1. tetragonal KTaN₂ (space group I-42d, no. 122): MS-B86bl electron band mass 0.68 m_e
2. cubic CuIn₂ (space group Fm-3m, no. 225): r2SCAN-L V/N 21.3 Å^3/atom
3. trigonal InAl₂As₃ (space group P3m1, no. 156): r²SCAN formation energy -0.53 eV per atom
4. tetragonal Ag₂Cu₃Zn (space group P4/mmm, no. 123): LDA V/N 13.0 Å^3/atom
5. NbIr (space group P4/mmm): r²SCAN lowest zone-centre optic mode frequency (negative when imaginary) 146.0 cm^-1
6. tetragonal CrPt₂Pd (space group P4/mmm, no. 123): SevenNet-l3i5 (machine-learned potential) max. Γ phonon freq. (computed cell) 235.1 cm^-1
7. monoclinic ScHfTi₂O₄ (space group P2/m, no. 10), using the ScHfTi₂N₄ cell parameters: HSE electronic DOS in a window of about ±0.2 eV centered on the Fermi energy 0.361 states/eV per atom
8. Cd2YSbO6 (space group R3): QSGW computed band gap Eg 4.56 eV
9. monoclinic Ag₂ZnSnS₃Se (space group Cm, no. 8): vdW-DF3-opt1 V/N 23.2 Å^3/atom
10. monoclinic Sn₂GePb₅ (space group Pm, no. 6), (001) in-plane biaxial strain of +3%: GGA-PBEsol (remark: without LO-TO splitting) maximum zone-center phonon frequency (no LO-TO splitting) 164 cm^-1
11. triclinic Ru₃As₇P₅ (space group P1, no. 1): r²SCAN V/N 17.6 Å^3/atom
12. tetragonal ordered In₀.₅Ga₀.₅As₀.₅P₀.₅ (space group P-4m2, no. 115), +1.5% uniaxial deformation along [001]: GGA-PBEsol V/N 24.1 Å^3/atom